Calculations on the gas-phase dissociative ionization e⁻ + Rh(allyl)3 → Rh(allyl)2 + allyl⁺ + 2 e⁻ with r2SCAN-D4//ωB97X-D3(BJ) (remark: not checked against measurements) yield a thermodynamic energy threshold E_thr at 0 K of 10.21 eV.
Calculations on the gas-phase dissociative ionization e⁻ + Ru(allyl)I(CO) → RuI(CO)⁺ + allyl + 2 e⁻ with ωB97M-V//ωB97X-D3(BJ) (remark: not checked against measurements) yield a thermodynamic energy threshold E_thr at 0 K of 11.27 eV.
With r2SCAN-D4//ωB97X-D3(BJ), we obtain for the gas-phase electron-impact dissociative ionization HSCH2CH2SH + e⁻ → H⁺ + HSCH2CH2S + 2e⁻ (parent molecule: 1,2-ethanedithiol) (remark: not checked against measurements) a thermodynamic energy threshold E_thr at 0 K of 17.17 eV.
Calculations on the gas-phase dissociative electron attachment e⁻ + Ti(SiMe3)Cl3 → Ti(SiMe3)Cl2⁻ + Cl with B2GP-PLYP-D3(BJ)//ωB97X-D3(BJ) (remark: not checked against measurements) yield a thermodynamic energy threshold E_thr at 0 K of 2.80 eV.
With PBE0-D3(BJ)//ωB97X-D3(BJ), we obtain for the gas-phase dissociative electron attachment e⁻ + InCl3(thf) → InCl2(thf)⁻ + Cl (thf: tetrahydrofuran) (remark: not checked against measurements) a thermodynamic energy threshold E_thr at 0 K of 1.14 eV.
With r2SCAN-D4//ωB97X-D3(BJ), we obtain for the gas-phase dissociative electron attachment e⁻ + iPrOH → CH3CH(CH2)OH⁻ + H (parent molecule: isopropanol) (remark: not checked against measurements) a thermodynamic energy threshold E_thr at 0 K of 3.65 eV.
Calculations on the gas-phase dissociative ionization e⁻ + Si(nPr)Cl2 → SiCl2⁺ + nPr + 2 e⁻ with ωB97M-V//ωB97X-D3(BJ) (remark: not checked against measurements) yield a thermodynamic energy threshold E_thr at 0 K of 11.40 eV.
Calculations on the NH2⁻ + SiH2(NH2) fragmentation channel in DEA to gaseous SiH2(NH2)2 with B2GP-PLYP-D3(BJ)//ωB97X-D3(BJ) (remark: not checked against measurements) yield a thermodynamic energy threshold E_thr at 0 K of 3.86 eV.
With ωB97M-V//ωB97X-D3(BJ), we obtain for the fragmentation of an isolated SiOCl(OH) molecule into SiOCl⁻ and OH upon electron attachment (remark: not checked against measurements) a thermodynamic energy threshold E_thr at 0 K of 2.02 eV.
With r2SCAN-D4//ωB97X-D3(BJ), we obtain for the gas-phase dissociative ionization e⁻ + Si(vinyl)Cl2 → SiCl2 + C2H3⁺ + 2 e⁻ (remark: not checked against measurements) a thermodynamic energy threshold E_thr at 0 K of 11.23 eV.
Calculations on the gas-phase ion-pair formation e⁻ + Hf(OEt)2 → Hf(OEt)⁺ + OEt⁻ + e⁻ with PBE0-D3(BJ)//ωB97X-D3(BJ) (remark: not checked against measurements) yield a thermodynamic energy threshold E_thr at 0 K of 9.54 eV.
Calculations on the gas-phase dissociative ionization e⁻ + MeNH2 → NHMe⁺ (rearranged) + H + 2 e⁻ (parent molecule: methylamine) with r2SCAN-D4//ωB97X-D3(BJ) yield a thermodynamic energy threshold E_thr at 0 K of 10.16 eV.
Calculations on the gas-phase electron-impact dissociative ionization e + Si2F6 → SiF3⁺ + SiF3 + 2e (parent molecule: hexafluorodisilane) with PBE0-D3(BJ)//ωB97X-D3(BJ) (remark: not checked against measurements) yield a thermodynamic energy threshold E_thr at 0 K of 12.77 eV.
Calculations on the gas-phase dissociative electron attachment e⁻ + Zr(SMe)4 → Zr(SMe)3 + SMe⁻ with ωB97M-V//ωB97X-D3(BJ) (remark: not checked against measurements) yield a thermodynamic energy threshold E_thr at 0 K of 1.84 eV.
With B2GP-PLYP-D3(BJ)//ωB97X-D3(BJ), we obtain for the gas-phase dissociative ionization e⁻ + 4-NCC6H4NH2 → C6H6N (SMILES Nc1cc[c]cc1) + CN⁺ + 2 e⁻ (parent molecule: 4-aminobenzonitrile) (remark: this method's mean absolute error is over its lab check's limit) a thermodynamic energy threshold E_thr at 0 K of 20.15 eV.
With CCSD(T)//ωB97X-D3(BJ), we obtain for the electron-induced dipolar dissociation of gaseous SiH2Br2 into Br⁻ and SiH2Br⁺ (remark: not checked against measurements) a thermodynamic energy threshold E_thr at 0 K of 8.41 eV.